Calculations on the (P_Se + V_W) complex in 2H-WSe2 with HSE06 (remark: P_Se–v_W(-3) may not be converged; P_Se–v_W can rearrange into a lower defect; another spin is within 0.1 eV) yield a net spin moment (charge -3) of 0 μB.

Calculations on the (Ga_Hf + Ta_Hf) complex in HfZrO4 in Pc, no. 7 (ordered alloy) with HSE06 yield a net spin moment (charge +1) of 1 μB, a net spin moment (charge 0) of 0 μB, a net spin moment (charge -1) of 1 μB and a net spin moment (charge -2) of 0 μB.

Calculations on the (Ba_Hf + Sn_Hf) complex in monoclinic HfO2 with HSE06 yield a net spin moment (charge -1) of 1 μB and a net spin moment (charge -2) of 0 μB.

With HSE06, we obtain for the (Al_Ga + N_O) complex in InGaZnO4 in P2/m, no. 10 (ordered alloy) (remark: Al_Ga–N_O(+5) may not be converged) a net spin moment (charge +5) of 0 μB.